Sc3Pd4Cd in R-3m by DFT (r2SCAN) -> mean Bader basin volume (Sc) 10.6 Å³, mean Bader basin volume (Pd) 22.6 Å³, mean Bader basin volume (Cd) 18.0 Å³
LiGdCu2P2 in P-3m1 by DFT (r2SCAN) -> mean Bader basin volume (Li) 3.1 Å³, mean Bader basin volume (Gd) 16.6 Å³, mean Bader basin volume (Cu) 13.6 Å³, mean Bader basin volume (P) 21.9 Å³
ScRhGe in #189 by DFT (r2SCAN) -> mean Bader basin volume (Sc) 10.7 Å³, mean Bader basin volume (Rh) 19.8 Å³, mean Bader basin volume (Ge) 18.7 Å³
BiReO₄ in #63 by DFT (r2SCAN) -> mean Bader basin volume (Bi) 19.1 Å³, mean Bader basin volume (Re) 10.3 Å³, mean Bader basin volume (O) 12.6 Å³
HfAsS in #71 by DFT (r2SCAN) -> mean Bader basin volume (Hf) 12.7 Å³, mean Bader basin volume (As) 22.3 Å³, mean Bader basin volume (S) 21.7 Å³
MgGaMoO₄ in #74 by r2SCAN+U -> mean Bader basin volume (Mg) 4.5 Å³, mean Bader basin volume (Ga) 8.9 Å³, mean Bader basin volume (Mo) 11.8 Å³, mean Bader basin volume (O) 12.9 Å³
Ni₂SbTe in #187 by DFT (r2SCAN) -> mean Bader basin volume (Ni) 12.5 Å³, mean Bader basin volume (Sb) 21.8 Å³, mean Bader basin volume (Te) 24.0 Å³
Co₂ZrIn in #225 by DFT (r2SCAN) -> mean Bader basin volume (Co) 15.5 Å³, mean Bader basin volume (Zr) 13.8 Å³, mean Bader basin volume (In) 17.8 Å³
ZrAg₄Zn₅ in #123 by DFT (r2SCAN) -> mean Bader basin volume (Zr) 16.6 Å³, mean Bader basin volume (Ag) 18.0 Å³, mean Bader basin volume (Zn) 14.5 Å³
KUSe2Cl in P21/m by r2SCAN+rVV10 -> mean Bader basin volume (K) 21.5 Å³, mean Bader basin volume (U) 20.7 Å³, mean Bader basin volume (Se) 37.7 Å³, mean Bader basin volume (Cl) 36.6 Å³
SmAsO4 in I41/amd by DFT (r2SCAN) -> mean Bader basin volume (Sm) 14.6 Å³, mean Bader basin volume (As) 7.7 Å³, mean Bader basin volume (O) 15.2 Å³
TlZnRuCl₆ in #149 by r2SCAN+rVV10 -> mean Bader basin volume (Tl) 32.7 Å³, mean Bader basin volume (Zn) 10.3 Å³, mean Bader basin volume (Ru) 13.4 Å³, mean Bader basin volume (Cl) 28.5 Å³
Fr₂NiCl₅ in #123 by r2SCAN+U+rVV10 -> mean Bader basin volume (Fr) 40.3 Å³, mean Bader basin volume (Ni) 9.4 Å³, mean Bader basin volume (Cl) 29.4 Å³
Sr₂ZnAsP in #11 by r2SCAN+rVV10 -> mean Bader basin volume (Sr) 20.7 Å³, mean Bader basin volume (Zn) 19.6 Å³, mean Bader basin volume (As) 41.5 Å³, mean Bader basin volume (P) 34.4 Å³
ScPS in #129 by DFT (r2SCAN) -> mean Bader basin volume (Sc) 9.8 Å³, mean Bader basin volume (P) 18.1 Å³, mean Bader basin volume (S) 22.0 Å³
Sc4RuAl3 in P4/mmm by DFT (r2SCAN) -> mean Bader basin volume (Sc) 11.8 Å³, mean Bader basin volume (Ru) 25.1 Å³, mean Bader basin volume (Al) 25.3 Å³
Ca₄PdGe in #15 by DFT (r2SCAN) -> mean Bader basin volume (Ca) 18.6 Å³, mean Bader basin volume (Pd) 47.5 Å³, mean Bader basin volume (Ge) 54.3 Å³
MnRh₃S₄ in #215 by DFT (r2SCAN) -> mean Bader basin volume (Mn) 9.6 Å³, mean Bader basin volume (Rh) 18.6 Å³, mean Bader basin volume (S) 22.7 Å³
CsKFe2I8 in C2/m by r2SCAN+U+rVV10 -> mean Bader basin volume (Cs) 41.8 Å³, mean Bader basin volume (K) 25.8 Å³, mean Bader basin volume (Fe) 14.0 Å³, mean Bader basin volume (I) 54.3 Å³
CaNi₄AsP₂ in #123 by DFT (r2SCAN) -> mean Bader basin volume (Ca) 11.8 Å³, mean Bader basin volume (Ni) 12.1 Å³, mean Bader basin volume (As) 15.9 Å³, mean Bader basin volume (P) 17.1 Å³
La₂Rh₂Sn in #127 by DFT (r2SCAN) -> mean Bader basin volume (La) 21.2 Å³, mean Bader basin volume (Rh) 23.1 Å³, mean Bader basin volume (Sn) 27.7 Å³
CaTc2O8 in P-3m1 by r2SCAN+rVV10 -> mean Bader basin volume (Ca) 12.3 Å³, mean Bader basin volume (Tc) 10.6 Å³, mean Bader basin volume (O) 16.9 Å³
LaY₆In in #123 by DFT (r2SCAN) -> mean Bader basin volume (La) 38.1 Å³, mean Bader basin volume (Y) 28.0 Å³, mean Bader basin volume (In) 46.3 Å³
V₆CoIr in #200 by DFT (r2SCAN) -> mean Bader basin volume (V) 10.8 Å³, mean Bader basin volume (Co) 16.4 Å³, mean Bader basin volume (Ir) 22.2 Å³